{"formula": "V3AsN", "sg": "Cmcm, orthorhombic", "xc": "r2SCAN+D3(BJ)-ATM", "energy of formation [eV/atom]": -0.9}
{"formula": "CoAl3", "sg": "P63/mmc", "xc": "DFT-LDA", "remark": "doubtful: it includes the strain energy of another functional's geometry", "energy of formation [eV/atom]": -0.4, "expt.": "CoAl3 (phase not stated): formation enthalpy = -36.4 kcal/mol, or -0.395 eV/atom (298 K)"}
{"formula": "Ir2Al8Ge", "sg": "C2/m", "xc": "SCAN+rVV10", "remark": "doubtful: it includes the strain energy of another functional's geometry", "energy of formation [eV/atom]": -0.6}
{"formula": "NaIBr2", "sg": "P63/mmc, hexagonal", "xc": "GGA-PBEsol", "energy of formation [eV/atom]": -1.0}
{"formula": "SrCuFe2F8", "sg": "Cmmm, orthorhombic", "xc": "r²SCAN", "remark": "doubtful: it includes the strain energy of another functional's geometry", "energy of formation [eV/atom]": -2.7}
{"formula": "Sc3AuO6", "sg": "P-1, triclinic", "xc": "HSE", "energy of formation [eV/atom]": -2.8}
{"formula": "Ru2NiCu", "sg": "P4/mmm, tetragonal", "xc": "SevenNet-l3i5 (machine-learned potential)", "energy of formation [eV/atom]": 0.2}
{"formula": "Hf2Ta2Se2Te5S", "sg": "Cm, monoclinic", "xc": "SevenNet-l3i5 (machine-learned potential)", "remark": "doubtful: it includes the strain energy of another functional's geometry", "energy of formation [eV/atom]": -0.8}
{"formula": "BiGaSnTe", "sg": "R3m, rhombohedral", "case": "2D slab, thickness 1 layer", "xc": "rVV10", "energy of formation [eV/atom]": 0.0}
{"formula": "HfP2O6F2", "sg": "P-3m1, trigonal", "xc": "rev-vdW-DF2", "energy of formation [eV/atom]": -2.9}
{"formula": "Cu3Al", "sg": "P63/mmc, hexagonal", "xc": "r2SCAN+D3(BJ)-ATM", "energy of formation [eV/atom]": -0.2, "expt.": "Cu3Al (phase not stated): formation enthalpy = -16.8 kcal/mol (298 K)"}
{"formula": "Y3BiO4Se2", "sg": "Amm2", "xc": "r²SCAN", "energy of formation [eV/atom]": -2.8}
{"formula": "Cd2SnO4", "sg": "C2/m", "xc": "mBEEF", "remark": "doubtful: it includes the strain energy of another functional's geometry", "energy of formation [eV/atom]": -1.4}
{"formula": "CdHg4S5", "sg": "Cm", "xc": "PET-MAD-S 1.6 (machine-learned potential)", "energy of formation [eV/atom]": -0.3}
{"formula": "CdHgAsBr", "sg": "Pmma, orthorhombic", "case": "2D slab, thickness 1 layer", "xc": "rVV10", "energy of formation [eV/atom]": -0.3}
{"formula": "RhSb3Se3S5", "sg": "Cm", "xc": "r2SCAN+D3(BJ)", "energy of formation [eV/atom]": -0.3}
{"formula": "Fe3Co4Pd3", "sg": "P3m1", "xc": "r²SCAN", "remark": "doubtful: it includes the strain energy of another functional's geometry", "energy of formation [eV/atom]": 0.1}
{"formula": "Pd8InSn2", "sg": "Immm, orthorhombic", "xc": "PET-OMat-S (machine-learned potential)", "energy of formation [eV/atom]": -0.5}
{"formula": "ordered W0.8Mo0.2", "sg": "I4/m, tetragonal", "xc": "PET-OMAD-S (machine-learned potential)", "energy of formation [eV/atom]": 0.0}
{"formula": "Fe4PtNi", "sg": "Pmmm, orthorhombic", "xc": "DFT-LDA", "remark": "doubtful: it includes the strain energy of another functional's geometry", "energy of formation [eV/atom]": 0.0}
{"formula": "spinel Sc2CdS4", "xc": "r²SCAN", "energy of formation [eV/atom]": -1.8}
{"formula": "Zr4SiC2", "sg": "Cmcm, orthorhombic", "xc": "AM05", "remark": "doubtful: it includes the strain energy of another functional's geometry", "energy of formation [eV/atom]": -0.8}
{"formula": "TiAl4", "sg": "I4/m, tetragonal", "xc": "RPA@r2SCAN", "remark": "doubtful: it includes the strain energy of another functional's geometry", "energy of formation [eV/atom]": -0.2}
{"formula": "Mg4NiAu2", "sg": "R-3m, rhombohedral", "xc": "vdW-DF-cx", "remark": "doubtful: it includes the strain energy of another functional's geometry", "energy of formation [eV/atom]": -0.4}